Computed values

Q: What does r2SCAN+rVV10 give for C13H12N4O2 (No. 2)?
A: The volume is 9 Å³ per atom.

Task: estimate the r2SCAN result for Y2PdPt3Ga2 (P3m1).
Answer: volume 19 Å³ per atom

Q: What does r2SCAN+rVV10 give for RbPtP (No. 187)?
A: The volume is 25 Å³ per atom.

Task: estimate the r2SCAN result for Y3Ag8 (No. 12).
Answer: volume 20 Å³ per atom

Q: What does r2SCAN give for BaAu6Si (No. 166)?
A: The volume is 22 Å³ per atom.

Task: estimate the r2SCAN result for LaCuMg2Se4 (No. 63).
Answer: volume 22 Å³ per atom

Q: What does r2SCAN give for CaPd2P (No. 62)?
A: The volume is 17 Å³ per atom.

Q: What does r2SCAN+rVV10 give for La4Bi2Te (No. 122)?
A: The volume is 33 Å³ per atom.